Task: estimate the r2SCAN meta-GGA result for interstitial Li atom at a coherent twin interface on the (111) plane of cadmium telluride in F-43m, cubic (rotational twin, charge state +1) (remark: not checked against measurements).
Answer: segregation energy (on the lowest site in the fault, negative if bound, from the side of the polar fault on which the guest's energy is lower) 0.131 eV and segregation energy (on the lowest site near the fault, negative if bound, from the side of the polar fault on which the guest's energy is lower) -0.002 eV